Calculated properties

orthorhombic Au₂CdGeSe₂Te₂ (space group No. 42)
functional: r2SCAN meta-GGA
N(E) within ~0.2 eV of E_F: 0.069 states/eV per atom